First-principles data

Task: estimate the HSE06 on r²SCAN geometries result for an In atom (bonded to 5 O; 3.81 Å from the defect) at an O vacancy (charge +2; the missing O was bonded to 3 In and 1 Zn; nearest metals In at 2.4 Å, Zn at 2.5 Å, In at 2.6 Å, In at 2.6 Å and In at 3.4 Å) in a-InGaZnO (In:Ga:Zn = 2:1:1) (remark: such values missed their lab check, which had only other elements; a learned potential made the glass).
Answer: QCC C_Q for In-115 -191 MHz

Task: estimate the DFT-r2SCAN result for an O atom (neighbours Ga at 1.81 Å (which has 4 O), In at 2.11 Å (5 O), In at 2.34 Å (5 O); 2.06 Å from the defect) at an O vacancy (charge +2; the missing O was bonded to 1 In, 1 Ga and 1 Zn; nearest metals Zn at 1.7 Å, Ga at 2.0 Å, In at 2.3 Å, Ga at 2.6 Å and Ga at 2.8 Å) in a-InGaZnO (In:Ga:Zn = 1:3:2) (remark: such values missed their lab check; a learned potential made the glass).
Answer: ¹⁷O quadrupolar coupling constant C_Q 6.33 MHz and η (EFG) 0.41

Q: What does DFT-PBEsol give for a 3-atom Sn cluster on Cu(100) (lowest form found, unreacted with the surface) (remark: the same calculation in r2SCAN+rVV10 missed its lab check; the program warned about an electronic state)?
A: The per-atom atomisation energy of the adsorbed cluster into gas-phase atoms, leaving the clean slab is 4.26 eV.

Q: What does DLPNO-CCSD(T)/CBS//B3LYP-D4 plus ωB97M-V/SMD solvation with no outer waters and a literature proton hydration energy give for the reaction [VO(OH)(H2O)4]²⁺ ⇌ [VO2(H2O)4]⁺ + H⁺ in aqueous solution (remark: the same calculation in ωB97M-V/SMD missed its lab check; the method's mean absolute error on like measurements is 4.4 log units)?
A: The pK_a at 25 °C is -14.3.